An H atom (of a hydroxyl; nearest O at 0.991 and 1.83 Å; its O has In at 2.15 Å (which has 6 O), In at 2.25 Å (6 O), In at 2.51 Å (6 O)) at interstitial H (charge +1; as a hydroxyl; nearest metals In at 2.5 Å, In at 2.7 Å, Ga at 2.7 Å, Ga at 2.9 Å and In at 3.1 Å) in amorphous InGaZnO4 (a-InGaZnO4) was studied in LAK on r2SCAN geometries (remark: such values missed their lab check, which had only other elements; a learned potential made the glass), where its ²H quadrupole coupling constant C_Q equals 0.219 MHz and its η (EFG) equals 0.06.